DFT results

Within r²SCAN, tetragonal ordered Ba₀.₂₅Ca₀.₇₅Mg (space group P4/mmm) is found to have a ⟨V_Bader⟩(Ba) of 34.2 Å^3, a ⟨V_Bader⟩(Ca) of 19.2 Å^3 and a ⟨V_Bader⟩(Mg) of 44.9 Å^3. Within r²SCAN, Y3MgC4 (space group Immm) is found to have a first-neighbor distance r(C–C) of 1.42 Å, a Mg–C nearest-neighbor distance of 2.42 Å and an Y–C nearest-neighbor distance of 2.53 Å.